Calculated properties

[DFT (r2SCAN)] Nd2Zn5Pb in Cmcm: reflectance trough wavelength = 600 nm, minimum reflectance of the dip = 49 %